First-principles data

monoclinic HfO2 (P21/c), substitutional In on the Hf site paired with substitutional Sc on the Hf site, charge -1, spin 1/2, about C1 symmetry, nucleus: Hf with 7 O at 2.05 to 2.25 Å, 2.1 Å from the atom with the most spin; r2SCAN on HSE06 geometries (remark: a lower, rearranged state exists; the isotropic part lacks core polarization); ¹⁷⁷Hf isotropic hyperfine parameter a_iso -18.0 MHz; ¹⁷⁷Hf dipolar HFC A_dip (A∥ = A_iso + 2A_dip) -0.62 MHz